zinc-blende GaP, Ti_Ga center, charge -1, spin 1, about Td symmetry, nucleus: Ga with 4 P at 2.35 to 2.36 Å, 7.72 Å from the atom with the most spin, mean of 12 alike by DFT-HSE06 (remark: the isotropic part lacks core polarization) => principal value of A(⁶⁹Ga) closest to zero 1.70 MHz, intermediate-magnitude principal value of the ⁶⁹Ga hyperfine tensor 1.72 MHz, largest-magnitude principal value of the ⁶⁹Ga hyperfine tensor 1.91 MHz
wurtzite GaN, Fe_Ga–Mg_Ga center, charge 0, spin 2, about Cs symmetry, nucleus: Ga with 4 N at 1.91 to 1.98 Å, 3.21 Å from the atom with the most spin, mean of 2 alike by DFT-HSE06 (remark: the isotropic part lacks core polarization) => principal value of A(⁶⁹Ga) closest to zero 8.81 MHz, intermediate-magnitude principal value of the ⁶⁹Ga hyperfine tensor 9.51 MHz, largest-magnitude principal value of the ⁶⁹Ga hyperfine tensor 12.4 MHz